With DFT-r2SCAN, we obtain for ZnLaAg2 [R-3m] a Debye temperature from elastic constants of 202.9 K. Calculations on ZrGe2O6 [Cm] with DFT-r2SCAN (remark: doubtful) yield a hole effective mass (harmonic mean over directions) of 2.380 mₑ. With DFT-PBEsol, we obtain for Hg3Mg3ZnSe7 [R3] (remark: doubtful) a mean clamped-ion dielectric constant of 7.887 and an orientationally averaged refractive index in the long-wavelength limit of 2.808. With SG4, we obtain for HfCu2 [P6/mmm] (ε_biax = +0.75% in the (0001) plane) a lowest Γ-point phonon frequency excluding acoustic modes (imaginary reported as negative) of 113.1 1/cm.